DFT results

crystal, space group, method, "Seebeck coefficient α (no doping, 600 K, 1/τ ∝ DOS) [μV/K]", Seebeck coefficient α with DOS-proportional scattering at an n-type doping level of 10²¹ cm⁻³ and 600 K [μV/K], thermoelectric power for 10²¹ holes/cm³ at 600 K assuming a relaxation time inversely proportional to the density of states [μV/K]
PtGeTe, P213, "Boltzmann transport with scattering in proportion to the density of states (r2SCAN's bands fitted to HSE06's, with spin-orbit coupling)", 357, -74, 19